| crystal | symmetry | case | theory | remark | result |
|---|---|---|---|---|---|
| Al<sub>4</sub>As<sub>3</sub>Sb | R3m, #160 | pressurized to 8 GPa | LDA | - | lowest optical-branch frequency at the BZ center (negative for an imaginary mode) 39.81 cm⁻¹ |
| RbO<sub>4</sub>Cl | F-43m, #216 | - | PBE | without LO-TO splitting | highest optical phonon frequency at Γ 1015 cm⁻¹ |